Computed values

When a Cl atom (in Cl3Hf; bonded to Hf) of the adsorbed product of the step HfCl4 → HfCl3* + Cl* on bare Ru(0001) surface (at a coverage of 0.99/nm²) is calculated with PBEsol ΔSCF on r2SCAN+rVV10 geometries (remark: not checked against measurements; the product may have lower forms), the BE(Cl 2p3/2) + Φ(adsorbate-free surface) − BE(Cl 2p3/2, Cl bonded to Hf in HfCl4 gas) is -2.26 eV.
When a Cl atom (in C3H8ClOSi; bonded to Si) of the adsorbed product of the step O-Si(nPr)Cl2* + H2O → O-Si(nPr)Cl(OH)* + HCl (earlier: Si(nPr)Cl3 binds at O-H and loses Cl as HCl) on α-cristobalite SiO2(101) with 4.9 single silanols per nm² (coverage 0.61 per nm²) is calculated with r2SCAN ΔSCF on r2SCAN+rVV10 geometries (remark: not checked against measurements; the product may have lower forms), the core-level Cl 2p3/2 binding-energy shift (relative to Cl bonded to Si in gaseous Si(nPr)Cl3) is -0.72 eV, the initial-state part of the Cl 2p3/2 shift (relative to Cl bonded to Si in gaseous Si(nPr)Cl3) is -0.16 eV and the final-state (screening) part of the Cl 2p3/2 shift (relative to Cl bonded to Si in gaseous Si(nPr)Cl3) is -0.56 eV.
We ran PBEsol ΔSCF on r2SCAN+rVV10 geometries on a Cl atom (bonded to Nb, and to Rh of the surface; one of 2 alike) of intact adsorbed NbCl5 on bare Rh(111) surface (at a coverage of 1.01/nm²) (remark: not checked against measurements; at best metastable, as a reacted form is lower) and found that its Cl 2p3/2 core-electron binding energy (CEBE) shift vs. isolated NbCl5 (Cl attached to Nb, 2.27 Å from the adjacent heavy atom), with the work function of the surface without adsorbate added is -2.18 eV.
When a Cl atom (bonded to Si and Co of the surface) of reacted SiHCl3 (split into Cl2Si (on Co and Si), H (on Si) and Cl (on Co and Si)) on bare CoSi2(111), ending in a Si-Co-Si trilayer (coverage 0.91 per nm²) is calculated with r2SCAN ΔSCF on r2SCAN+rVV10 geometries (remark: not checked against measurements; other products may be lower), the BE(Cl 2p3/2) + Φ(adsorbate-free surface) − BE(Cl 2p3/2, Cl bonded to Si in SiHCl3 gas) is -2.52 eV, the initial-state term of ΔEB(Cl 2p3/2) relative to Cl attached to Si in SiHCl3 gas, after adding the work function Φ of the adsorbate-free surface is 0.68 eV and the final-state term of ΔBE(Cl 2p3/2) vs. Cl bonded to Si in gas-phase SiHCl3, after adding the work function Φ of the adsorbate-free surface is -3.20 eV.
We ran PBEsol ΔSCF on r2SCAN+rVV10 geometries on a Cl atom (in Cl2Si; bonded to Si) of reacted SiH2Cl2 (split into Cl2Si (on Ir) and 2 × H (on Ir)) on bare Ir(111) (coverage 0.98 per nm²) (remark: not checked against measurements; other products may be lower) and found that its BE(Cl 2p3/2) + Φ(adsorbate-free surface) − BE(Cl 2p3/2, Cl bonded to Si in SiH2Cl2 gas) is -1.76 eV.
We ran r2SCAN ΔSCF on r2SCAN+rVV10 geometries on a Cl atom (in Cl2Mo; bonded to Mo, and to W of the surface; one of 2 alike) of reacted MoOCl4 (split into Cl2Mo (on W), O (on W) and 2 × Cl (on W)) on bare W(110) surface (at a coverage of 0.88/nm²) (remark: not checked against measurements; other products may be lower) and found that its BE(Cl 2p3/2) + Φ(adsorbate-free surface) − BE(Cl 2p3/2, Cl bonded to Mo in MoOCl4 gas) is -1.91 eV, its initial-state term of ΔEB(Cl 2p3/2) relative to Cl attached to Mo in MoOCl4 gas, after adding the work function Φ of the adsorbate-free surface is 0.27 eV and its final-state term of ΔBE(Cl 2p3/2) vs. Cl bonded to Mo in gas-phase MoOCl4, after adding the work function Φ of the adsorbate-free surface is -2.18 eV.
We ran HSE06 ΔSCF on r2SCAN+rVV10 geometries on a Cl atom (bonded to B) of intact adsorbed BCl3 on amorphous Al2O3 with 7.2 F per nm² (coverage 0.90 per nm²) (remark: not checked against measurements; one small patch, and a learned potential made the glass; the surface is metastable, as it has a lower form; partly dissociated, with a bond stretched by over 18%; at best metastable, as a reacted form is lower; a bond of the surface opens) and found that its Cl 2p3/2 core-electron binding energy shift (ΔCEBE) relative to Cl bound to B in an isolated BCl3 molecule is -1.28 eV.
When a Cl atom (in Cl2Hf; bonded to Hf) of the adsorbed product of the step HfCl3* → HfCl2* + Cl* (earlier: HfCl4 dissociates at its bond to Cl) on bare anatase TiO2(101) (coverage 0.86 per nm²) is calculated with r2SCAN ΔSCF on r2SCAN+rVV10 geometries (remark: not checked against measurements; the product may have lower forms), the Cl 2p3/2 core-electron binding energy shift (ΔCEBE) relative to Cl bound to Hf in an isolated HfCl4 molecule is -2.21 eV, the initial-state contribution to the chlorine 2p3/2 chemical shift from chlorine bonded to hafnium in HfCl4 vapour is -1.02 eV and the final-state component ΔE_final of the Cl 2p3/2 shift from Cl bonded to Hf in HfCl4 gas is -1.19 eV.
We ran HSE06 ΔSCF on r2SCAN+rVV10 geometries on a Cl atom (bonded to Si of the surface; accepting an H bond from N) of reacted SiH2Cl2 (split into ClH4NSi (with NH2 from the slab, with no bond to the surface) and Cl (on Si)) on Si(100)-(2×1), with one NH2 and one H on each dimer, and every NH2 on the same side of the row (coverage 0.85 per nm²) (remark: not checked against measurements; other products may be lower) and found that its Cl 2p3/2 core-electron binding energy shift (ΔCEBE) relative to Cl bound to Si in an isolated SiH2Cl2 molecule is -3.02 eV.
We ran RPBE ΔSCF on r2SCAN+rVV10 geometries on a Cl atom (in Cl2Si; bonded to Si, and to Co of the surface) of reacted SiHCl3 (split into Cl2Si (on Co), H (on Co) and Cl (on Co)) on bare Co(0001) surface (at a coverage of 1.19/nm²) (remark: not checked against measurements; other products may be lower) and found that its BE(Cl 2p3/2) + Φ(adsorbate-free surface) − BE(Cl 2p3/2, Cl bonded to Si in SiHCl3 gas) is -2.91 eV.
When a Cl atom (in Cl3Ti; bonded to Ti) of the adsorbed product of the step O-H* + TiCl4 → O-TiCl3* + HCl on HfO2(-111) (monoclinic, hydroxylated, 2.3 terminal OH nm⁻² + 2.3 bridging OH nm⁻²) (at a coverage of 0.76/nm²) is calculated with PBEsol ΔSCF on r2SCAN+rVV10 geometries (remark: not checked against measurements; the product may have lower forms), the Cl 2p3/2 core-electron binding energy shift (ΔCEBE) relative to Cl bound to Ti in an isolated TiCl4 molecule is -2.78 eV.
We ran r2SCAN ΔSCF on r2SCAN+rVV10 geometries on a Cl atom (bonded to Al) of intact adsorbed AlCl3 on clean NiSi(010) slab (Miller indices referred to the Pnma cell with b shortest) (at a coverage of 0.89/nm²) (remark: not checked against measurements; the thin slab distorts; the surface is metastable, as it has a lower form; a charge-transfer final state, so the main line may lie higher) and found that its BE(Cl 2p3/2) + Φ(adsorbate-free surface) − BE(Cl 2p3/2, Cl bonded to Al in AlCl3 gas) is -2.79 eV and its final-state term of ΔBE(Cl 2p3/2) vs. Cl bonded to Al in gas-phase AlCl3, after adding the work function Φ of the adsorbate-free surface is -1.81 eV.
We ran HSE06 ΔSCF on r2SCAN+rVV10 geometries on a Cl atom (in Cl3Ti; bonded to Ti; one of 2 alike) of the adsorbed product of the step O-H* + TiCl4 → O-TiCl3* + HCl on amorphous InGaZnO4 with 6.9 OH per nm² (coverage 0.86 per nm²) (remark: not checked against measurements; one small patch, and a learned potential made the glass; the surface is metastable, as it has a lower form; the product may have lower forms) and found that its Cl 2p3/2 core-electron binding energy shift (ΔCEBE) relative to Cl bound to Ti in an isolated TiCl4 molecule is -2.53 eV.
When a Cl atom (in Cl3Hf; bonded to Hf) of the adsorbed product of the step N-H* + HfCl4 → N-HfCl3* + HCl on (0001) face of beta-Si3N4 bearing 6.0 NH2 and 6.0 NH species per square nanometre (at a coverage of 0.67/nm²) is calculated with HSE06 ΔSCF on r2SCAN+rVV10 geometries (remark: not checked against measurements; the product may have lower forms), the Cl 2p3/2 core-electron binding energy shift (ΔCEBE) relative to Cl bound to Hf in an isolated HfCl4 molecule is -4.04 eV.
We ran r2SCAN ΔSCF on r2SCAN+rVV10 geometries on a Cl atom (bonded to 2 Zr of the surface; one of 2 alike) of the adsorbed product of the step HfCl3* → HfCl2* + Cl* (earlier: HfCl4 dissociates at its bond to Cl) on bare monoclinic ZrO2(-111) (coverage 0.75 per nm²) (remark: not checked against measurements; the product may have lower forms) and found that its Cl 2p3/2 core-electron binding energy shift (ΔCEBE) relative to Cl bound to Hf in an isolated HfCl4 molecule is -2.96 eV, its initial-state contribution to the chlorine 2p3/2 chemical shift from chlorine bonded to hafnium in HfCl4 vapour is -1.52 eV and its final-state component ΔE_final of the Cl 2p3/2 shift from Cl bonded to Hf in HfCl4 gas is -1.44 eV.
We ran RPBE ΔSCF on r2SCAN+rVV10 geometries on a Cl atom (bonded to Al and 2 Ru of the surface; one of 3 alike) of reacted Si2Cl6 (split into Cl3Si2 (on Ru) and 3 × Cl (on Al and Ru)) on clean RuAl(110) surface (at a coverage of 1.00/nm²) (remark: not checked against measurements; other products may be lower) and found that its BE(Cl 2p3/2) + Φ(adsorbate-free surface) − BE(Cl 2p3/2, Cl bonded to Si in Si2Cl6 gas) is -2.72 eV.